DFT results

amorphous InGaZnO4 generated with a cooling rate of 3 K/ps, In atom (bonded to 6 O at 1.99 to 2.52 Å), non-defective cell, melt-quench realization 8 | r²SCAN (remark: such values missed their lab check, which had only other elements; a learned potential made the glass) | QCC C_Q for In-115: -365 MHz | EFG asymmetry parameter η: 0.31